Simulation summary

Within r2SCAN meta-GGA, an O atom (neighbours Ga at 1.93 Å (which has 5 O), Ga at 1.96 Å (4 O), In at 2.10 Å (6 O), In at 2.28 Å (6 O); 3.58 Å from the defect) at an O vacancy (charge +2; the missing O was bonded to 3 Ga; nearest metals Ga at 1.6 Å, Ga at 2.4 Å, Ga at 3.1 Å, In at 3.3 Å and Ga at 3.6 Å) in a-InGaO (In:Ga = 1:5) (remark: not checked against measurements; a learned potential made the glass; includes a lasting rearrangement of the glass; without the cell's charged background, about 0.2 eV higher per unit of positive charge; with the core hole its sign may differ) is found to have an O 1s XPS binding energy shift (initial-state approximation) referenced to the mean of all O sites in the defect-free film of 0.39 eV and an O 1s BE shift (initial state only, same atom, defective minus pristine) of 0.59 eV.
Within r2SCAN meta-GGA, an O atom (bonded to 4 In; 3.95 Å from the defect) at an O vacancy (charge 0; the missing O was bonded to 3 In; nearest metals In at 1.7 Å, In at 1.8 Å, In at 2.1 Å, In at 3.5 Å and In at 3.8 Å) in a-InZnO (In:Zn = 5:1) (remark: not checked against measurements; a learned potential made the glass; it may ionize in a larger cell; with the core hole its sign may differ) is found to have an O 1s XPS binding energy shift (initial-state approximation) referenced to the mean of all O sites in the defect-free film of -0.03 eV and an O 1s BE shift (initial state only, same atom, defective minus pristine) of -0.19 eV.
An O atom (bonded to 2 In, 1 Ga and 1 Zn; 3.22 Å from the defect) at an O vacancy with one H 2.4 Å away (charge -1; as H on metal; the missing O was bonded to 3 In and 1 Ga; the metals nearest to the vacant site are Ga at 1.4 Å, In at 1.9 Å, In at 2.1 Å, In at 2.5 Å and Ga at 3.4 Å) in InGaZnO4 with an amorphous structure was studied in r2SCAN meta-GGA (remark: not checked against measurements; a learned potential made the glass; it may ionize in a larger cell; metals trap two of the electrons, and in HSE06 such forms are almost never as stable as charge +1; without the cell's charged background, about 0.2 eV higher per unit of positive charge; with the core hole its sign may differ), where its O 1s XPS binding energy shift (initial-state approximation) referenced to the mean of all O sites in the defect-free film equals -0.36 eV and its O 1s BE shift (initial state only, same atom, defective minus pristine) equals 0.07 eV.
Within r2SCAN meta-GGA, an O atom (bonded to 1 In and 3 Zn; 2.93 Å from the defect) at an O vacancy holding one H (charge -1; as H on metal; the missing O was bonded to 1 In and 2 Zn; nearest metals Zn at 1.8 Å, In at 2.4 Å, Zn at 2.4 Å, In at 3.4 Å and Zn at 3.7 Å) in a-InZnO (In:Zn = 1:1) (remark: not checked against measurements; a learned potential made the glass; it may ionize in a larger cell; metals trap two of the electrons, and in HSE06 such forms are almost never as stable as charge +1; without the cell's charged background, about 0.2 eV higher per unit of positive charge; with the core hole its sign may differ) is found to have an O 1s XPS binding energy shift (initial-state approximation) referenced to the mean of all O sites in the defect-free film of -0.18 eV and an O 1s BE shift (initial state only, same atom, defective minus pristine) of 0.15 eV.
An O atom (bonded to 4 Zn; 3.22 Å from the defect) at interstitial H (charge +1; as a hydroxyl; nearest metals Zn at 2.3 Å, Zn at 2.4 Å, Ga at 2.5 Å, Zn at 2.6 Å and Ga at 2.7 Å) in amorphous In-Ga-Zn oxide (In:Ga:Zn = 1:3:6) was studied in r2SCAN meta-GGA (remark: not checked against measurements; a learned potential made the glass; without the cell's charged background, about 0.2 eV higher per unit of positive charge; with the core hole its sign may differ), where its O 1s XPS binding energy shift (initial-state approximation) referenced to the mean of all O sites in the defect-free film equals -0.06 eV and its O 1s BE shift (initial state only, same atom, defective minus pristine) equals 0.16 eV.
An O atom (bonded to 3 Ga; 2.39 Å from the defect) at an O vacancy with one H 2.5 Å away (charge -1; as H on metal; the missing O was bonded to 3 Ga; the metals nearest to the vacant site are Ga at 1.1 Å, Ga at 1.6 Å, Ga at 2.5 Å, Ga at 3.1 Å and Ga at 3.4 Å) in Ga2O3 with an amorphous structure was studied in r2SCAN meta-GGA (remark: not checked against measurements; a learned potential made the glass; metals trap two of the electrons; without the cell's charged background, about 0.2 eV higher per unit of positive charge; with the core hole its sign may differ), where its O 1s XPS binding energy shift (initial-state approximation) referenced to the mean of all O sites in the defect-free film equals 0.07 eV and its O 1s BE shift (initial state only, same atom, defective minus pristine) equals 0.20 eV.
Within r2SCAN meta-GGA, an O atom (bonded to 1 In and 2 Ga; 2.87 Å from the defect) at interstitial H (charge +1; as a hydroxyl; nearest metals Ga at 2.2 Å, Ga at 2.4 Å, Ga at 2.7 Å, Ga at 2.7 Å and Ga at 2.8 Å) in amorphous In-Ga oxide (In:Ga = 1:2) (remark: not checked against measurements; a learned potential made the glass; includes a lasting rearrangement of the glass; without the cell's charged background, about 0.2 eV higher per unit of positive charge; with the core hole its sign may differ) is found to have an O 1s XPS binding energy shift (initial-state approximation) referenced to the mean of all O sites in the defect-free film of -0.20 eV and an O 1s BE shift (initial state only, same atom, defective minus pristine) of 0.31 eV.
Within r2SCAN meta-GGA, an O atom (bonded to 2 Ga and 1 Zn; 3.36 Å from the defect) at two interstitial H from a split H2 (charge 0; as one H on metal and a hydroxyl; the metals nearest to either H are In at 1.9 Å, Zn at 2.4 Å, Zn at 2.4 Å, Zn at 2.5 Å and Zn at 2.5 Å) in amorphous mixed oxide of indium, gallium and zinc in the atomic proportions 2:1:2 (remark: not checked against measurements; a learned potential made the glass; with the core hole its sign may differ) is found to have an O 1s XPS binding energy shift (initial-state approximation) referenced to the mean of all O sites in the defect-free film of -0.11 eV and an O 1s BE shift (initial state only, same atom, defective minus pristine) of -0.02 eV.
An O atom (bonded to 1 In and 3 Zn; 3.19 Å from the defect) at an O vacancy (charge 0; the missing O was bonded to 2 In and 2 Zn; nearest metals Zn at 1.8 Å, In at 2.2 Å, In at 2.2 Å, Zn at 2.4 Å and Zn at 3.1 Å) in amorphous In-Zn oxide (In:Zn = 1:3) was studied in r2SCAN meta-GGA (remark: not checked against measurements; a learned potential made the glass; it may ionize in a larger cell; with the core hole its sign may differ), where its O 1s XPS binding energy shift (initial-state approximation) referenced to the mean of all O sites in the defect-free film equals 0.23 eV and its O 1s BE shift (initial state only, same atom, defective minus pristine) equals 0.06 eV.
An O atom (bonded to 1 In, 1 Ga and 1 Zn; 2.52 Å from the defect) at interstitial H (charge +1; as a hydroxyl; nearest metals Ga at 2.4 Å, Zn at 2.7 Å, In at 2.7 Å, Ga at 2.8 Å and In at 3.2 Å) in amorphous In-Ga-Zn oxide (In:Ga:Zn = 3:2:1) was studied in r2SCAN meta-GGA (remark: not checked against measurements; a learned potential made the glass; without the cell's charged background, about 0.2 eV higher per unit of positive charge; with the core hole its sign may differ), where its O 1s XPS binding energy shift (initial-state approximation) referenced to the mean of all O sites in the defect-free film equals 0.06 eV and its O 1s BE shift (initial state only, same atom, defective minus pristine) equals 0.05 eV.
Within r2SCAN meta-GGA, an O atom (bonded to 5 Zn; to 4 Zn without the defect; 3.93 Å from the defect) at interstitial H (charge +1; as a hydroxyl; nearest metals Zn at 2.2 Å, Zn at 2.3 Å, Zn at 2.4 Å, Zn at 2.5 Å and Zn at 2.6 Å) in a-InZnO (In:Zn = 1:5) (remark: not checked against measurements; a learned potential made the glass; without the cell's charged background, about 0.2 eV higher per unit of positive charge; with the core hole its sign may differ) is found to have an O 1s XPS binding energy shift (initial-state approximation) referenced to the mean of all O sites in the defect-free film of 0.13 eV and an O 1s BE shift (initial state only, same atom, defective minus pristine) of 0.32 eV.
Within r2SCAN meta-GGA, an O vacancy holding one H (charge +1) in a-InZnO (In:Zn = 2:1) (remark: not checked against measurements; a learned potential made the glass; without the cell's charged background, about 0.2 eV higher per unit of positive charge; with the core hole its sign may differ; some sites aren't minima in HSE06; some sites include a lasting rearrangement of the glass) is found to have an initial-state O 1s binding energy shift (averaged over O atoms within 4 Å of the defect, relative to the same atoms in the defect-free structure, mean of 24 sites) of 0.07 eV, an initial-state O 1s binding energy shift (averaged over O atoms within 4 Å of the defect, relative to the same atoms in the defect-free structure, minimum of 24 sites) of -0.17 eV and an initial-state O 1s binding energy shift (averaged over O atoms within 4 Å of the defect, relative to the same atoms in the defect-free structure, maximum of 24 sites) of 0.26 eV.
An O atom (bonded to 3 In and 1 Ga; 3.69 Å from the defect) at an O vacancy (charge +2; the missing O was bonded to 1 In, 2 Ga and 1 Zn; nearest metals In at 2.4 Å, Ga at 2.5 Å, Zn at 2.7 Å, Ga at 2.8 Å and Zn at 3.2 Å) in amorphous In-Ga-Zn oxide (In:Ga:Zn = 1:4:1) was studied in r2SCAN meta-GGA (remark: not checked against measurements; a learned potential made the glass; includes a lasting rearrangement of the glass; without the cell's charged background, about 0.2 eV higher per unit of positive charge; with the core hole its sign may differ), where its O 1s XPS binding energy shift (initial-state approximation) referenced to the mean of all O sites in the defect-free film equals -0.22 eV and its O 1s BE shift (initial state only, same atom, defective minus pristine) equals -0.19 eV.
An O atom (bonded to 4 In; 3.01 Å from the defect) at an O vacancy holding two H (charge +2; as one H on metal and a hydroxyl; the missing O was bonded to 2 In and 1 Ga; nearest metals Ga at 1.8 Å, In at 2.3 Å, In at 2.9 Å, In at 3.7 Å and Ga at 3.7 Å) in a-InGaO (In:Ga = 1:1) was studied in r2SCAN meta-GGA (remark: not checked against measurements; a learned potential made the glass; without the cell's charged background, about 0.2 eV higher per unit of positive charge; with the core hole its sign may differ), where its O 1s XPS binding energy shift (initial-state approximation) referenced to the mean of all O sites in the defect-free film equals 0.71 eV and its O 1s BE shift (initial state only, same atom, defective minus pristine) equals 0.28 eV.
An O atom (bonded to 2 In and 2 Ga; to 1 In and 2 Ga without the defect; 2.59 Å from the defect) at an O vacancy with one H 2.3 Å away (charge -1; as H on metal; the missing O was bonded to 1 In and 2 Ga; the metals nearest to the vacant site are Ga at 1.7 Å, In at 1.7 Å, Ga at 2.2 Å, Zn at 3.2 Å and In at 3.2 Å) in amorphous mixed oxide of indium, gallium and zinc in the atomic proportions 2:1:1 was studied in r2SCAN meta-GGA (remark: not checked against measurements; a learned potential made the glass; it may ionize in a larger cell; metals trap two of the electrons, and in HSE06 such forms are almost never as stable as charge +1; without the cell's charged background, about 0.2 eV higher per unit of positive charge; with the core hole its sign may differ), where its O 1s XPS binding energy shift (initial-state approximation) referenced to the mean of all O sites in the defect-free film equals 0.05 eV and its O 1s BE shift (initial state only, same atom, defective minus pristine) equals 0.15 eV.
An O atom (bonded to 2 Ga and 1 Zn; 3.68 Å from the defect) at interstitial H (charge +1; as a hydroxyl; nearest metals Ga at 2.4 Å, Ga at 2.4 Å, Ga at 2.4 Å, Ga at 2.5 Å and Ga at 2.9 Å) in a-GaZnO (Ga:Zn = 5:1) was studied in r2SCAN meta-GGA (remark: not checked against measurements; a learned potential made the glass; without the cell's charged background, about 0.2 eV higher per unit of positive charge; with the core hole its sign may differ), where its O 1s XPS binding energy shift (initial-state approximation) referenced to the mean of all O sites in the defect-free film equals -0.11 eV and its O 1s BE shift (initial state only, same atom, defective minus pristine) equals 0.14 eV.
An O atom (bonded to 2 In and 1 Ga; to 2 In and 2 Ga without the defect; 2.32 Å from the defect) at an O vacancy (charge +2; the missing O was bonded to 2 In and 2 Ga; nearest metals Ga at 2.2 Å, Ga at 2.3 Å, In at 2.3 Å, In at 2.4 Å and Ga at 3.6 Å) in a-InGaO (In:Ga = 3:1) was studied in r2SCAN meta-GGA (remark: not checked against measurements; a learned potential made the glass; without the cell's charged background, about 0.2 eV higher per unit of positive charge; with the core hole its sign may differ), where its O 1s XPS binding energy shift (initial-state approximation) referenced to the mean of all O sites in the defect-free film equals 0.00 eV and its O 1s BE shift (initial state only, same atom, defective minus pristine) equals 0.18 eV.
Within r2SCAN meta-GGA, an O atom (neighbours In at 2.14 Å (which has 5 O), In at 2.17 Å (6 O), Zn at 2.18 Å (5 O), In at 2.19 Å (6 O); 2.9 Å from the defect) at an O vacancy holding one H (charge +1; as H on metal; the missing O was bonded to 1 In and 2 Ga; nearest metals Ga at 1.7 Å, In at 2.7 Å, Ga at 2.9 Å, Ga at 3.0 Å and Zn at 3.1 Å) in amorphous In-Ga-Zn oxide (In:Ga:Zn = 1:2:1) (remark: not checked against measurements; a learned potential made the glass; without the cell's charged background, about 0.2 eV higher per unit of positive charge; with the core hole its sign may differ) is found to have an O 1s XPS binding energy shift (initial-state approximation) referenced to the mean of all O sites in the defect-free film of -0.62 eV and an O 1s BE shift (initial state only, same atom, defective minus pristine) of 0.30 eV.
An O atom (neighbours Ga at 1.82 Å (which has 4 O), Zn at 1.92 Å (4 O), Zn at 1.94 Å (5 O); 2.74 Å from the defect) at interstitial H (charge -1; as H on metal; nearest metals Ga at 1.6 Å, Ga at 2.7 Å, Zn at 2.8 Å, Zn at 3.0 Å and Ga at 3.0 Å) in a-GaZnO (Ga:Zn = 2:1) was studied in r2SCAN meta-GGA (remark: not checked against measurements; a learned potential made the glass; usually not the lowest form at this charge; includes a lasting rearrangement of the glass; without the cell's charged background, about 0.2 eV higher per unit of positive charge; with the core hole its sign may differ), where its O 1s XPS binding energy shift (initial-state approximation) referenced to the mean of all O sites in the defect-free film equals -0.77 eV and its O 1s BE shift (initial state only, same atom, defective minus pristine) equals -1.01 eV.
An O atom (bonded to 1 Ga and 2 Zn; 3.00 Å from the defect) at an O vacancy holding one H (charge +1; as H on metal; the missing O was bonded to 2 Ga and 1 Zn; nearest metals Ga at 1.5 Å, Ga at 2.1 Å, Zn at 2.3 Å, Ga at 3.3 Å and Ga at 3.4 Å) in amorphous Ga-Zn oxide (Ga:Zn = 1:1) was studied in r2SCAN meta-GGA (remark: not checked against measurements; a learned potential made the glass; without the cell's charged background, about 0.2 eV higher per unit of positive charge; with the core hole its sign may differ), where its O 1s XPS binding energy shift (initial-state approximation) referenced to the mean of all O sites in the defect-free film equals -0.46 eV and its O 1s BE shift (initial state only, same atom, defective minus pristine) equals 0.10 eV.
Within r2SCAN meta-GGA, an O atom (bonded to 5 In; to 4 In without the defect; 3.93 Å from the defect) at interstitial H (charge +1; as a hydroxyl; nearest metals In at 2.5 Å, In at 2.6 Å, Ga at 2.6 Å, In at 3.0 Å and In at 3.3 Å) in amorphous In-Ga oxide (In:Ga = 2:1) (remark: not checked against measurements; a learned potential made the glass; without the cell's charged background, about 0.2 eV higher per unit of positive charge; with the core hole its sign may differ) is found to have an O 1s XPS binding energy shift (initial-state approximation) referenced to the mean of all O sites in the defect-free film of 0.07 eV and an O 1s BE shift (initial state only, same atom, defective minus pristine) of 0.33 eV.
Within r2SCAN meta-GGA, an O atom (bonded to 2 In and 1 Ga; 3.14 Å from the defect) at an O vacancy (charge +2; the missing O was bonded to 1 In and 2 Ga; nearest metals Ga at 2.0 Å, In at 2.0 Å, Ga at 3.0 Å, Ga at 3.1 Å and Ga at 3.5 Å) in amorphous mixed oxide of indium, gallium and zinc in the atomic proportions 2:3:1 (remark: not checked against measurements; a learned potential made the glass; without the cell's charged background, about 0.2 eV higher per unit of positive charge; with the core hole its sign may differ) is found to have an O 1s XPS binding energy shift (initial-state approximation) referenced to the mean of all O sites in the defect-free film of -0.14 eV and an O 1s BE shift (initial state only, same atom, defective minus pristine) of 0.23 eV.
An O atom (bonded to 2 Ga and 1 Zn; 2.82 Å from the defect) at an O vacancy holding one H (charge -1; as H on metal; the missing O was bonded to 1 In, 1 Ga and 2 Zn; nearest metals Ga at 1.9 Å, Zn at 2.1 Å, In at 2.4 Å, Zn at 2.6 Å and In at 3.3 Å) in amorphous mixed oxide of indium, gallium and zinc in the atomic proportions 1:1:4 was studied in r2SCAN meta-GGA (remark: not checked against measurements; a learned potential made the glass; it may ionize in a larger cell; metals trap two of the electrons, and in HSE06 such forms are almost never as stable as charge +1; without the cell's charged background, about 0.2 eV higher per unit of positive charge; with the core hole its sign may differ), where its O 1s XPS binding energy shift (initial-state approximation) referenced to the mean of all O sites in the defect-free film equals -0.19 eV and its O 1s BE shift (initial state only, same atom, defective minus pristine) equals -0.01 eV.
Within r2SCAN meta-GGA, an O atom (bonded to 2 Ga and 1 Zn; 3.40 Å from the defect) at an O vacancy (charge 0; the missing O was bonded to 1 In and 2 Zn; nearest metals Zn at 1.8 Å, In at 1.8 Å, Zn at 1.8 Å, In at 3.4 Å and In at 3.4 Å) in amorphous mixed oxide of indium, gallium and zinc in the atomic proportions 1:3:2 (remark: not checked against measurements; a learned potential made the glass; with the core hole its sign may differ) is found to have an O 1s XPS binding energy shift (initial-state approximation) referenced to the mean of all O sites in the defect-free film of 0.02 eV and an O 1s BE shift (initial state only, same atom, defective minus pristine) of 0.04 eV.
Within r2SCAN meta-GGA, an O atom (bonded to 1 Ga and 3 Zn; 2.78 Å from the defect) (the lower in shift of 2 such) at an O vacancy holding one H (charge -1; as H on metal; the missing O was bonded to 2 Ga and 1 Zn; nearest metals Ga at 1.6 Å, Zn at 2.0 Å, Ga at 2.9 Å, Zn at 3.0 Å and Zn at 3.3 Å) in a-GaZnO (Ga:Zn = 1:5) (remark: not checked against measurements; a learned potential made the glass; metals trap two of the electrons, and in HSE06 such forms are almost never as stable as charge +1; without the cell's charged background, about 0.2 eV higher per unit of positive charge; with the core hole its sign may differ) is found to have an O 1s XPS binding energy shift (initial-state approximation) referenced to the mean of all O sites in the defect-free film of 0.49 eV and an O 1s BE shift (initial state only, same atom, defective minus pristine) of 0.09 eV.
An O atom (bonded to 2 In and 2 Zn; to 3 In and 2 Zn without the defect; 3.07 Å from the defect) at an O vacancy (charge 0; the missing O was bonded to 2 In and 1 Zn; nearest metals In at 1.6 Å, Zn at 1.6 Å, In at 2.1 Å, Zn at 2.9 Å and Zn at 3.2 Å) in a-InZnO (In:Zn = 1:2) was studied in r2SCAN meta-GGA (remark: not checked against measurements; a learned potential made the glass; with the core hole its sign may differ), where its O 1s XPS binding energy shift (initial-state approximation) referenced to the mean of all O sites in the defect-free film equals 0.03 eV and its O 1s BE shift (initial state only, same atom, defective minus pristine) equals -0.12 eV.